DFT results

B1 indium(III) arsenide, neutral In-on-As antisite defect (InAs), In-rich limit, 32-atom supercell | MACE-MPA-0 (machine-learned potential) | formation energy 0.17 eV
Hf2Ta3Si4 (hafnium tantalum silicide) in P2_1/c, neutral Si vacancy (VSi) (next to 3 Hf, 1 Si and 5 Ta), pure-element reservoirs, 36-atom supercell | PET-MAD-S 1.6 (machine-learned potential) | formation energy 2.71 eV